Simulation summary

YBi2SbTe6 in Pm by r2SCAN+rVV10 => net magnetic moment 0.00 μB/atom
tetragonal Sr2NbMoO6 in P4/mcc by r²SCAN => net magnetic moment 0.00 μB/atom
MnTiF6 in R-3 by r2SCAN+U => net magnetic moment 0.00 μB/atom
monoclinic Hf2WO7 in P21 by r2SCAN+rVV10 => net magnetic moment 0.00 μB/atom
zinc-blende manganese phosphide by r²SCAN => net magnetic moment 2.00 μB/atom; vs observed: MnP (Pnma): saturation moment per atom 0.65 μB (saturation moment per Mn atom)
orthorhombic Ca2Fe2TaN5 in Pbam by r²SCAN => net magnetic moment 0.00 μB/atom
tetragonal Na3Os5Pb2 in P4/nmm by r²SCAN => net magnetic moment 0.00 μB/atom
triclinic MgV4O10 in P-1 by r2SCAN+U (remark: the magnetic order is undecided) => net magnetic moment 0.13 μB/atom
monoclinic BaPdAl2O5 in C2 by HSE06 => net magnetic moment 0.00 μB/atom
tetragonal Mn4Rh3Pt in P4/mmm by r²SCAN (remark: the magnetic order is undecided) => net magnetic moment 2.18 μB/atom
triclinic LiGa(CO3)2·10H2O in P-1 by r2SCAN+rVV10 => net magnetic moment 0.00 μB/atom
CuAu-ordered In0.5Al0.5As in P-4m2 by r2SCAN+rVV10 => net magnetic moment 0.00 μB/atom
orthorhombic Ba2GeTe2Se2 in Pnma by r2SCAN+rVV10 => net magnetic moment 0.00 μB/atom
tetragonal BaTi3N4 in P4/nmm by r²SCAN => net magnetic moment 0.00 μB/atom
orthorhombic RbFe2S3 in Cmcm by r2SCAN+rVV10 => net magnetic moment 0.00 μB/atom
CuGaMoO5 in Pbcn by r²SCAN => net magnetic moment 0.00 μB/atom
Nb2MoO6 in P-421m by r²SCAN => net magnetic moment 0.00 μB/atom
trigonal MgCoC in P3 by r²SCAN (remark: the magnetic order is undecided) => net magnetic moment 0.54 μB/atom
hexagonal CuWO3 in P-62m by r²SCAN => net magnetic moment 0.00 μB/atom
monoclinic K5NaHg3PbSn2 in C2/m by r2SCAN+rVV10 => net magnetic moment 0.00 μB/atom
YFeAsO6 in P-1 by r2SCAN+U+rVV10 => net magnetic moment 0.00 μB/atom
rhombohedral CoAlCrBSe6 in R3 by r²SCAN (remark: the magnetic order is undecided) => net magnetic moment 0.17 μB/atom
AgCuSbO4 in P2/c by r2SCAN+rVV10 => net magnetic moment 0.00 μB/atom
YBeO2F in Pnma by r²SCAN => net magnetic moment 0.00 μB/atom